First-principles data

In2AlN3 (space group P-3m1) (+2.4% uniaxial strain along [11-20]) was studied in DFT-PBE, where its computed VBM–CBM gap equals 0.80 eV.